Simulation summary

Calculations on the (001) surface plane of monoclinic Al₃Ag [C2/m] (t_film = 4.8 Å) with EAM (force field) yield an E_surf of 1.06 J/m^2.

Calculations on a neutral Al interstitial in purple plague (AuAl2) [Fm-3m] (24-atom cell) with PBE yield a near-Fermi-level density of states (DOS, window half-width ≈ 0.4 eV) of 0.246 states/eV per atom.